First-principles data

crystal  symmetry  method  result
Be2Mn3O8  R-3m  r²SCAN+U  calculated bandgap 1.62 eV
LiH  P63/mmc  a symmetry test for piezoelectricity  largest ratio of the squared effective piezoelectric coefficient e31,f to the absolute permittivity 0.0 GPa; d_h 0.0 pC/N; max. piezoelectric shear coefficient d_shear 0.0 pC/N; maximum thickness-shear electromechanical coupling coefficient k² 0.0 %